{"compound": "gaseous C2F3Cl", "system": "name: chlorotrifluoroethylene", "method": "binary-encounter-Bethe (BEB) theory on G0W0 levels//ωB97X-D3(BJ)", "remark": "not checked against measurements", "total electron-impact ionization cross section Q_ion(100 eV) [Å²]": 9.68, "total electron-impact ionization cross section Q_ion(200 eV) [Å²]": 8.44, "total electron-impact ionization cross section Q_ion(500 eV) [Å²]": 5.36, "total electron-impact ionization cross section Q_ion(1000 eV) [Å²]": 3.36}